Simulation summary

| crystal | symmetry | case | functional | remark | result | experimental value |
|---|---|---|---|---|---|---|
| CoGaGe | F-43m | - | r2SCAN | - | cell length a 5.584 Å; ρ 7.679 g/cm³; mean nearest-neighbour distance 2.418 Å | - |
| monoclinic Ca2 Sn1 Te3 | #12 | - | PET-OMAD-S (machine-learned potential) | - | volume per atom 31.4 Å³ per atom | - |
| orthorhombic Mg2 Se3 Sr1 | #71 | - | optB86b-vdW | - | formation energy -1.52 eV per atom | - |
| tetragonal AgInS2 | - | - | PBEsol | - | ρ 4.994 g/cm³; mean nearest-neighbour distance 2.485 Å; cell length a 5.801 Å; lattice parameter c 11.34 Å; mean Ag–neighbor distance (4 nearest neighbors) 2.508 Å | density 5 g/cm³ (chalcopyrite, low-temperature form), a = 5.82, c = 11.17 Å (chalcopyrite, 298 K) |
| PbSiCSn | P3m1 | - | HSE06 | - | bulk modulus K 59 GPa | - |
| hexagonal Mn1 Si2 | #180 | - | r²SCAN+rVV10 | - | formation energy -0.19 eV per atom | - |
| tetragonal Ca2 O6 Ru1 Zn1 | #87 | on the lattice of Sr2RuZnO6 | r2SCAN | - | DOS near E_F (about ±0.2 eV) 0.340 states/eV per atom; DOS spin polarization near E_F 100 %; highest spin magnetic moment among all atomic sites 1.251 μB | - |
| Ta3Nb3Ir2 | R32 | - | LDA | doubtful: it includes the strain energy of another functional's geometry | formation energy -0.44 eV per atom | - |
| orthorhombic C1 N2 Nb3 V1 | #71 | - | MACE-MPA-0 (machine-learned potential) | - | formation energy -0.80 eV per atom | - |
| trigonal As1 B3 N2 | #156 | at 2 GPa | r2SCAN | - | cell length a 2.839 Å; lattice parameter c 7.077 Å; ρ 4.550 g/cm³; mean nearest-neighbour distance 1.630 Å; minimum distance from As to its nearest neighbors 1.888 Å; distance from As to its farthest first-shell neighbor 2.060 Å | - |
| cubic Ti1 W1 | #227 | on the lattice of VW | r2SCAN | - | mean nearest-neighbour distance 2.665 Å; average distance from the Ti site to its 8 nearest neighbors 2.665 Å | - |
| Cs2SrMnBr6 | P-3m1 | - | r²SCAN+rVV10 | - | highest spin magnetic moment among all atomic sites 4.607 μB | - |
| cubic Ga1 Ir1 Mg1 Zr1 | #216 | - | LDA | without LO-TO splitting | highest optical phonon frequency at Γ 316 1/cm | - |
| tetragonal Cd2 Ru1 Sc2 | #139 | - | TM | - | volume per atom 19.2 Å³ per atom | - |
| Ba2SrCaS4 | P2/m | +2.25% uniaxial strain along [100] | PBEsol | - | lowest ω_opt(Γ) (< 0 if imaginary) 67.83 1/cm | - |
| B11 TiAu | #129 | +2.4% uniaxial strain along [001], other dimensions held | HSE06 | without LO-TO splitting | highest optical phonon frequency at Γ 298 1/cm | - |
| Al4SeS3 | Cm | on the lattice of Ga4SeS3 | r²SCAN+D3(BJ) | without LO-TO splitting | highest optical phonon frequency at Γ 493 1/cm | - |
| Cu2GeS2Se | Imm2 | - | MACE-MPA-0 (machine-learned potential) | - | volume per atom 19.8 Å³ per atom | - |
| tetragonal Ag3 Au1 | #139 | -1% biaxial strain in the (001) plane | PBEsol | without LO-TO splitting | highest optical phonon frequency at Γ 172 1/cm | - |
| triclinic Pt1 S4 Se2 Te2 Ti3 | #1 | - | PET-OMat-S+D3(BJ) (machine-learned potential) | - | lowest ω_opt(Γ) (< 0 if imaginary) 63.96 1/cm | - |
| monoclinic C5 Zr6 | #12 | on the lattice of Ti6C5 | r2SCAN | - | resistivity ρ at 300 K 11.6 μΩ cm | - |
| InAgSSe | R-3m | - | PBEsol | without LO-TO splitting | highest optical phonon frequency at Γ 262 1/cm | - |
| tetragonal Mg2 Mo1 Pt3 | #123 | - | PBEsol | - | lowest ω_opt(Γ) (< 0 if imaginary) 58.42 1/cm | - |
| orthorhombic C1 N1 Rb1 | #59 | - | MACE-MPA-0 (machine-learned potential) | - | lowest ω_opt(Γ) (< 0 if imaginary) 40.43 1/cm | - |
| BaCu3O4 | Cmmm | +3% uniaxial strain along [001] | HSE06 | doubtful | magnetic moment 0.12 Bohr magnetons per atom | - |
| hexagonal Ag2 Bi1 Ni3 | #187 | - | SevenNet-0 (machine-learned potential) | - | c44 18.13 GPa; Voigt-Reuss-Hill Poisson ratio ν_VRH 0.380; isotropic aggregate V_P 3.666 km s⁻¹; S-wave velocity of the polycrystalline material 1.616 km s⁻¹; Debye temperature from elastic constants 210.0 K | - |
| Cs2LiRhF6 | P-3m1 | - | PBEsol | - | Voigt–Reuss–Hill shear modulus 9.24 GPa; Hill-averaged Young's modulus 24.71 GPa; c11 44.11 GPa; c12 19.04 GPa; c13 9.78 GPa | - |
| cubic P1 Ru1 Ta1 | #216 | - | SCAN+rVV10 | - | hole effective mass (harmonic mean over directions) 0.601 m_0 | - |
| SiGeS2 | Cm | - | rVV10 | - | ρ 2.916 g/cm³; mean nearest-neighbour distance 2.230 Å; mean Si–neighbor distance (4 nearest neighbors) 2.323 Å; mean Ge–neighbor distance (4 nearest neighbors) 2.361 Å | - |
| tetragonal Al6 Ir1 Pt4 Rh1 | #139 | - | BEEF-vdW | - | volume per atom 14.6 Å³ per atom | - |
| half-Heusler MgPtSb | F-43m | - | r2SCAN | - | volume per atom 20.8 Å³ per atom | - |
| tetragonal Al3 P1 Sb2 | #119 | -3% biaxial strain in the (001) plane | PBEsol on HSE06 bands with spin–orbit coupling | - | directionally averaged electron mobility at 300 K 317.6 cm2/V·s; average in-plane electron mobility at 300 K (strain plane) 281.0 cm2/V·s; out-of-plane electron mobility at 300 K under in-plane strain 390.7 cm2/V·s; μ_h (300 K, directional average) 1175 cm2/V·s; μ_p (∥ strained plane, avg., 300 K) 1392 cm2/V·s; 300 K hole mobility in the direction normal to the strained plane 742.1 cm2/V·s | - |